Simulation summary

r2SCAN+SOC gives the tetragonal MgCdSSe(1 1 0) surface (space group P4/mmm, #123) (16.3 Å film) an electron affinity χ of 4.66 eV.
hybrid DFT (HSE06) gives a two-dimensional crystal of MoO₂Cl₂ an electron affinity χ of 5.43 eV.
r2SCAN+rVV10 gives the monoclinic Sr₂In₂O₅(1 0 0) surface (space group C2/m, #12) (4.8 Å film) an electron affinity χ of 2.47 eV.
DFT (PBEsol) predicts that the hexagonal RbLuO₂(112̄0) surface (space group P6₃/mmc, #194) (8.5 Å film) has an electron affinity χ of 1.11 eV.
DFT (PBEsol) predicts that the (100) surface of CuSn2GaO4 (space group C2/m) (5.6 Å film) has an electron affinity χ of 2.68 eV.
HISS predicts that the tetragonal KBH₄(1 0 0) surface (9.3 Å film) has an electron affinity χ of 0.85 eV.
rVV10 gives a sheet of Zr2SSe3 (space group Pmn21) (2 layers) (remark: doubtful) an electron affinity χ of 5.30 eV.
r2SCAN+D3(BJ) predicts that a two-dimensional crystal of monoclinic Sc₂BiSbTe₆ (space group Pm, #6) (1 layer) (remark: doubtful) has an electron affinity χ of 3.46 eV.
hybrid DFT (HSE06) predicts that the (100) surface of Mg2AgAlS4 (space group I-42m) (5.7 Å film) has an electron affinity χ of 4.21 eV.
hybrid DFT (HSE06) predicts that the rhombohedral Li₂MgZnN₂(112̄0) surface (space group R3m, #160) (5.2 Å film) has an electron affinity χ of 2.67 eV.
TASK gives the (110) surface of ScNbO4 (space group C2/c) (9.0 Å film) an electron affinity χ of 2.01 eV.
HSE06+D3 predicts that a two-dimensional crystal of monoclinic In₆Ga₂TeSe₇ (space group Cm, #8) (2 layers) (remark: doubtful) has an electron affinity χ of 4.05 eV.